DFT results

CH2CH2CH2C adsorbed on the Ru(0001) surface / optB88-vdW//rev-vdW-DF2 (remark: the same calculation in rev-vdW-DF2 missed its lab check) / formation energy (against CH4(g) and H2(g)) 2.32 eV
overlayer of CN on Si-terminated TiSi(210) (b < c < a setting), supercell area of 0.97 nm² / rev-vdW-DF2 / work function (9.2 per nm²) 7.43 eV / mean Bader charge per adsorbate (9.2 per nm²) -1.08 e
VSi2(10-12) surface (P6222), outer planes as cut: Si2/Si/VSi/V at depths of 0.0/0.4/0.8/1.2 Å / r2SCAN+rVV10//rev-vdW-DF2 (remark: not checked against measurements) / surface energy (at mid-range chemical potentials) 2.4 J/m2
NH3 adsorbed on the Ir(111) surface with 1.9 preadsorbed acetylacetonate ligands per nm², 1.61 nm² cell, acac: acetylacetonate / RPBE//rev-vdW-DF2 (remark: the same calculation in rev-vdW-DF2 missed its lab check on clean surfaces) / adsorption energy (negative if bound) -0.59 eV
MoBe12 (I4/mmm), r2SCAN-optimized geometry / r2SCAN + spin-orbit coupling / mean Fermi velocity 7.31 ×10⁵ m/s
TaC (Fm-3m), H bound to the Ta vacancy / PBEsol on rescaled r2SCAN geometries (remark: not checked against measurements) / log10 of the vacancies per host atom needed to trap half of the H (100 °C) -26.3 / log10 of the vacancies per host atom needed to trap half of the H (400 °C) -14.9 / log10 of the vacancies per host atom needed to trap half of the H (800 °C) -9.6
atomic Cl adsorbed on a free monolayer of h-BN, θ = 0.74 nm⁻² / r2SCAN+rVV10 (remark: not checked against measurements) / adsorption energy (negative if bound) -0.65 eV / adsorption energy (against half a free Cl2 molecule) 0.66 eV
amorphous Ga-Zn oxide (Ga:Zn = 2:1), Zn atom (bonded to 4 O; 3.41 Å from the defect) at an O vacancy holding one H (charge -1; as H on metal; the missing O was bonded to 2 Ga and 2 Zn; nearest metals Ga at 1.1 Å, Ga at 1.7 Å, Zn at 2.5 Å, Ga at 3.2 Å and Zn at 3.4 Å) / DFT-r2SCAN (remark: such values missed their lab check; a learned potential made the glass; metals trap two of the electrons, and in HSE06 such forms are almost never as stable as charge +1; includes a lasting rearrangement of the glass) / quadrupole coupling C_Q of ⁶⁷Zn -29.9 MHz / field-gradient asymmetry η 0.36